* (112̄0)-oriented BaVF₆ surface [R3̄m, no. 166], thickness t = 7.4 Å: r²SCAN+rVV10 ionisation energy 6.4 eV
* (100)-oriented In₃Ga₂AsSb₄ surface [Imm2, no. 44], thickness t = 6.7 Å: AM05 ionisation energy 4.4 eV
* (001)-oriented Cu₂ZrS₃ surface [C2/m, no. 12], thickness t = 6.4 Å: BEEF-vdW ionisation energy 4.8 eV
* CaO₄Cl₂, neutral O vacancy defect in a sheet, calculated in a cell of 28 atoms: r²SCAN+rVV10 (remark: doubtful) ionisation energy 4.9 eV
* YbCeSe3 [Cmcm], (100) surface, 8.0 Å film: r²SCAN (remark: 4f levels left out) ionisation energy 5.2 eV
* (100)-oriented Pb₃SnSe₄ surface [I4/mmm, no. 139], thickness t = 15.2 Å: LDA ionisation energy 4.4 eV
* AuAlClBr₃ [P1, no. 1], nanosheet, number of layers: 2: LDA (remark: doubtful) ionisation energy 7.0 eV
* TeP₂O₆F₂ [P3̄, no. 147], nanosheet, 1-layer: mTASK ionisation energy 7.1 eV